First-principles data

## Sc₂B₃C [P6/mmm, #191]
PBEsol results
bulk elastic modulus: 219 GPa

## Bi2WO6 [C2]
r²SCAN results
bulk elastic modulus: 66 GPa

## NbMo₆S₈ [P1, #1]
r²SCAN results
bulk elastic modulus: 70 GPa

## Sr₆Ge₅N₂ [Pmmn, #59]
r²SCAN results
bulk elastic modulus: 49 GPa

## SrCa₂Ni₃Ir₃ [P2, #3]
r²SCAN results
bulk elastic modulus: 129 GPa

## Ag₂In₂Te₃S [C2, #5]
r²SCAN+rVV10 results
bulk elastic modulus: 45 GPa

## La₃Bi₅O₁₂ [P1̄, #2]
r²SCAN+U results
bulk elastic modulus: 56 GPa

## Ca₄YNi₈Si₂ [I4₁/a, #88]
r²SCAN results
bulk elastic modulus: 107 GPa

## Mg₃In₄ [Cmmm, #65]
r²SCAN+rVV10 results
bulk elastic modulus: 48 GPa

## AcPtPb [P6̄2m, #189]
r²SCAN results
bulk elastic modulus: 82 GPa

## Zr₂Mo₂C₃As [P6₃/mmc, #194]
PBEsol results
bulk elastic modulus: 245 GPa

## tricalcium silicate (Ca₃SiO₅) [P4/nmm, #129]
r²SCAN results
bulk elastic modulus: 116 GPa